Calculated properties

- La on a Hf site at the (110) twin boundary of monoclinic HfO2, Hf-site substitution at 2.0 Å from the boundary plane, charge -1, 1.15 nm² per solute atom: r²SCAN (remark: not checked against measurements; no finite-size charge correction) segregation energy from a substitutional site in bulk HfO2 (negative if bound) -0.86 eV